Compound, Space group, observed, Method, Result
tetragonal Li2BeO2, No. 137, -, HSE06, "calculated smallest direct band-gap energy Eg,dir 7.20 eV"
orthorhombic Al2ZrO5, No. 63, -, HSE06, "calculated smallest direct band-gap energy Eg,dir 3.75 eV; calculated SOC-corrected band gap 3.45 eV"
monoclinic Li5Fe3Zr2Ti2O15, No. 15, -, HSE06, "calculated smallest direct band-gap energy Eg,dir 3.23 eV"
orthorhombic MgSb2S4, No. 55, -, HSE06, "calculated smallest direct band-gap energy Eg,dir 2.26 eV"
Cu2Zr2O5, P-1, -, r²SCAN, "calculated smallest direct band-gap energy Eg,dir 0.47 eV"
monoclinic RuSF2, No. 4, -, r2SCAN+rVV10, "calculated smallest direct band-gap energy Eg,dir 0.09 eV"
monoclinic CsRbSrSi4, No. 4, -, HSE06, "calculated smallest direct band-gap energy Eg,dir 2.01 eV; calculated SOC-corrected band gap 1.91 eV"
monoclinic MgVO2, No. 14, -, HSE06, "calculated smallest direct band-gap energy Eg,dir 2.67 eV"
triclinic Rb5GeO3(NH)(NH2), No. 2, -, B3LYP, "calculated smallest direct band-gap energy Eg,dir 3.30 eV; density 3.54 g/cm^3"
tetragonal Ba2OSe, No. 129, -, HSE06, "calculated smallest direct band-gap energy Eg,dir 3.03 eV"
monoclinic Mg3IrO6, No. 14, -, HSE06, "calculated smallest direct band-gap energy Eg,dir 1.53 eV"
monoclinic MgSn(AsO4)2, No. 12, -, HSE06, "calculated smallest direct band-gap energy Eg,dir 3.70 eV"
monoclinic ordered Mg0.4Cd0.6S, No. 12, -, HSE06, "calculated smallest direct band-gap energy Eg,dir 2.25 eV; calculated SOC-corrected band gap 1.73 eV"
rhombohedral PdTe6O13, No. 148, -, HSE06+D3, "calculated smallest direct band-gap energy Eg,dir 3.37 eV; density 6.28 g/cm^3; ΔE vs. competing phases 48 meV atom⁻¹"
Li2BeTiO4, I-4, -, r²SCAN, "calculated smallest direct band-gap energy Eg,dir 5.49 eV"
orthorhombic FeSnSe3, No. 21, -, HSE06+D3, "calculated smallest direct band-gap energy Eg,dir 1.96 eV; density 5.29 g/cm^3"
rhombohedral La2HfO4, No. 160, -, r²SCAN, "calculated smallest direct band-gap energy Eg,dir 0.24 eV"
orthorhombic YBiIn2O6, No. 73, -, r2SCAN+rVV10, "calculated smallest direct band-gap energy Eg,dir 2.19 eV"
rhombohedral NaIrO2, No. 166, -, r2SCANh, "calculated smallest direct band-gap energy Eg,dir 3.16 eV; density 9.36 g/cm^3; ΔE vs. competing phases 15 meV atom⁻¹"
monoclinic Ba3IrO5, No. 15, -, r2SCAN+rVV10, "calculated smallest direct band-gap energy Eg,dir 0.34 eV"
orthorhombic Ag2MgHfO4, No. 58, -, HSE06, "calculated smallest direct band-gap energy Eg,dir 3.27 eV; calculated SOC-corrected band gap 3.22 eV"
tetragonal Sr2TiGeO6, No. 141, -, HSE06, "calculated smallest direct band-gap energy Eg,dir 3.93 eV; calculated SOC-corrected band gap 3.91 eV"
monoclinic Ag2CuF6, No. 14, -, PBE0, "calculated smallest direct band-gap energy Eg,dir 3.52 eV; density 5.26 g/cm^3; ΔE vs. competing phases 27 meV atom⁻¹"
monoclinic NaLiCdSnS4, No. 7, -, HSE06, "calculated smallest direct band-gap energy Eg,dir 3.26 eV"
tetragonal ordered Rb0.5Li0.5NO3, No. 115, -, HSE06, "calculated smallest direct band-gap energy Eg,dir 5.44 eV"
rhombohedral KBa3Ir2NbO12, No. 160, -, HSE06, "calculated smallest direct band-gap energy Eg,dir 1.90 eV"
MgIn2SnP4, I-42m, -, HSE06, "calculated smallest direct band-gap energy Eg,dir 1.81 eV"
orthorhombic Ca2Sc2O5, No. 63, -, HSE06, "calculated smallest direct band-gap energy Eg,dir 5.07 eV"
rhombohedral Y2ScO3N, No. 160, -, HSE06, "calculated smallest direct band-gap energy Eg,dir 3.88 eV"
triclinic Li2MoTe3, No. 1, -, r²SCAN, "calculated smallest direct band-gap energy Eg,dir 0.94 eV"
HP-bismuth trioxide, -, "Bi2O3 (β, tetragonal, P-421c): band gap 2.58 eV", HSE06, "calculated smallest direct band-gap energy Eg,dir 2.46 eV"
monoclinic PtGaAlO5, No. 13, -, r²SCAN, "calculated smallest direct band-gap energy Eg,dir 1.92 eV"